Within HSE, K4AtO5 in I4 is found to have a calculated electronic band gap of 1.7 eV.
VRhPt in Cmcm was studied in r²SCAN, where its calculated electronic band gap equals 0.0 eV.
Within HSE, YPd14Sb in P4/mmm is found to have a calculated electronic band gap of 0.0 eV.
Cs2GeBr2Cl4 in I4/mmm was studied in HSE, where its calculated electronic band gap equals 2.6 eV.